Computed values

Compound, Case, Functional, Remark, Result
a-SiO2 (4.1 F/nm²), "etch step (*O)2SiF2 + CF2(g) → (*O)SiF2-CF2-*O (CF2 inserting into the Si-O back bond; once the site has reacted with 1 HF), cleaving the 1.60 Å bond of one Si at the site, initially bound to F (1.56, 1.57 Å) and O (1.60, 1.60 Å), 1.45 nm² slab cell", r2SCAN+rVV10, "one edge is a state of the slab's back; one patch of a glass that a learned potential made; one site of one small amorphous model; the surface is metastable, as it has a lower form", theoretical gap of the thin slab with its surface states (before the step) 6.51 eV; theoretical gap of the thin slab with its surface states (at the transition state) 5.75 eV; theoretical gap of the thin slab with its surface states (with the products adsorbed) 6.58 eV
Si0.5Ge0.5(100)(2×1) with two Cl per dimer (one on each atom), "etch step (*Si)GeCl3 → *SiCl + GeCl2(g) (GeCl2 leaving; once the site has reacted with 2 Cl2), at the Ge that starts bonded to Cl at 2.18, Cl at 2.18, Cl at 2.20, Cl at 2.77 and Si at 2.53 Å, whose 2.18 Å bond breaks, whose 2.53 Å bond breaks, 1.22 nm² cell", HSE06-D3(BJ)//r2SCAN+rVV10, "includes the strain of a crowded layer; its k-points omit Γ, so the gap may be too wide; one random arrangement of the alloy", "theoretical gap of the thin slab with its surface states (before the step) 1.97 eV; highest occupied level of the slab (before the step, relative to vacuum) -6.87 eV; lowest unoccupied level of the slab (before the step, relative to vacuum) -4.90 eV; theoretical gap of the thin slab with its surface states (at the transition state) 1.83 eV"
Si(100)-(2×1):H (one H per dimer atom), "reaction Si-H* + InCl3 → Si-InCl2* + HCl (ligand exchange on a hydrogen-ended surface), cell area 1.18 nm²", HSE06-D3(BJ)//r2SCAN+rVV10, "its k-points omit Γ, so the gap may be too wide; other bonds change too", "theoretical gap of the thin slab with its surface states (at the transition state) 2.09 eV; theoretical gap of the thin slab with its surface states (after the step, with any gaseous product gone) 2.12 eV; highest occupied level of the slab (after the step, with any gaseous product gone, relative to vacuum) -6.31 eV; lowest unoccupied level of the slab (after the step, with any gaseous product gone, relative to vacuum) -4.19 eV"
hydroxylated m-HfO2(001) slab carrying 7.6 bridging OH groups per square nanometre, "reaction O-H* + O-BCl2* → (O)2BCl* + HCl (later ligand exchange; following O-H* + BCl3 → O-BCl2* + HCl; the grafted B is bonded to two O of the surface), cell area 1.06 nm²", r2SCAN+rVV10, -, "theoretical gap of the thin slab with its surface states (after the step, with any gaseous product gone) 4.69 eV"
Ge(100)-(2×1):H with one H per dimer atom, "etch step (*Ge)2(*GeH)GeBr + Br2(g) → (*Ge)2GeBr2 + *GeHBr (Br2 breaking the Ge-Ge dimer bond), cell area 1.28 nm²", HSE06-D3(BJ)//r2SCAN+rVV10, "its k-points omit Γ, so the gap may be too wide", "theoretical gap of the thin slab with its surface states (before the step) 1.75 eV; highest occupied level of the slab (before the step, relative to vacuum) -5.41 eV; lowest unoccupied level of the slab (before the step, relative to vacuum) -3.66 eV; theoretical gap of the thin slab with its surface states (after the step, with any gaseous product gone) 1.84 eV; highest occupied level of the slab (after the step, with any gaseous product gone, relative to vacuum) -5.63 eV; lowest unoccupied level of the slab (after the step, with any gaseous product gone, relative to vacuum) -3.79 eV"
β-Si3N4(0001) with 6.0 NH2 and 6.0 NH per nm², "reaction N-SiH2I* + NH2 → N-SiH2(NH2)* + I (ligand's substitution by a radical; following N-H* + SiH2I2 → N-SiH2I* + HI; the grafted Si is bonded to one NH of the surface), 1.50 nm² cell", r2SCAN+rVV10, "the products apart lie too high, without the free I atom's spin-orbit coupling", "theoretical gap of the thin slab with its surface states (after the step, with any gaseous product gone) 3.77 eV"